Formula  Space group  Method  Mean Cr spin magnetic moment including the spin polarization it induces [μ_B]
Fr$_2$NaCrH$_6$  P$\bar{3}$m1  r²SCAN  3